Calculations on Mg2H2O3 (space group P-3m1) (-2% uniaxial strain along [11-20]) with r²SCAN+D3(BJ) yield an average volume per atom of 8.2 Å3/atom. Calculations on Ni5Al3 (space group Cmmm) (biaxially strained by +2% in the (100) plane) with HSE06 yield an average volume per atom of 11.5 Å3/atom.